Computed values

ScGa2AlO6 [R3], on the lattice of ScIn2AlO6 | HSE06 | calculated smallest direct gap 4.479 eV